Computed values

[r2SCAN] Hg8S6TeSe (space group Cm): energy relative to the composition-weighted average of Hg4S3Te and Hg4S3Se in their Pm forms = 0.463 meV per atom